{"formula": "AlAsGa2N2", "sg": "C222_1, #20", "xc": "PBEsol", "remark": "doubtful", "harmonic average of the effective mass of holes over crystal directions [mₑ]": 0.306}
{"formula": "CdCl6Sn", "sg": "P312, #149", "xc": "r2SCAN", "harmonic average of the effective mass of holes over crystal directions [mₑ]": 1.344, "Voigt–Reuss–Hill shear modulus [GPa]": 15.64, "Hill Young's modulus E_H [GPa]": 40.96, "elastic stiffness c11 [GPa]": 54.81, "elastic stiffness c12 [GPa]": 24.14}
{"formula": "cinnabar (HgS)", "case": "+3% [1-100]/[11-20] shear strain", "xc": "r2SCAN+D3(BJ)", "harmonic average of the effective mass of holes over crystal directions [mₑ]": 1.001, "energy relative to the unstrained structure [meV/atom]": 0.973, "shear stress σ_s [GPa]": 0.430}
{"formula": "CaO8SrW2", "sg": "I-4, #82", "xc": "r2SCAN", "remark": "doubtful", "harmonic average of the effective mass of holes over crystal directions [mₑ]": 2.327}
{"formula": "SnGeS2Se2", "sg": "Cm", "xc": "HSE06+D3", "remark": "doubtful", "harmonic average of the effective mass of holes over crystal directions [mₑ]": 0.579}
{"formula": "Pb2SSe3Sn2", "sg": "P4mm, #99", "xc": "BEEF-vdW", "harmonic average of the effective mass of holes over crystal directions [mₑ]": 0.421}
{"formula": "C18H8O4", "sg": "P2_1/c, #14", "xc": "revTPSS", "harmonic average of the effective mass of holes over crystal directions [mₑ]": 7.796}
{"formula": "BaNb2O6", "sg": "Pmma, #51", "case": "+1.6% (010) biaxial strain", "xc": "r2SCAN", "remark": "doubtful", "harmonic average of the effective mass of holes over crystal directions [mₑ]": 2.238}
{"formula": "C6H6O4", "sg": "P2_1, #4", "case": "at 2 gigapascals", "xc": "optB88-vdW", "remark": "doubtful", "harmonic average of the effective mass of holes over crystal directions [mₑ]": 2.844}
{"formula": "BeCd4Se5", "sg": "I-4, #82", "xc": "TASK", "harmonic average of the effective mass of holes over crystal directions [mₑ]": 0.365}
{"formula": "orthorhombic O3W", "sg": "Pbcn, #60", "xc": "HSE06", "remark": "doubtful: the result may have an error that comes from the set-up or the analysis", "harmonic average of the effective mass of holes over crystal directions [mₑ]": 1.790}
{"formula": "Cd2Cl6Mg", "sg": "C2/m, #12", "xc": "vdW-DF2", "harmonic average of the effective mass of holes over crystal directions [mₑ]": 1.645}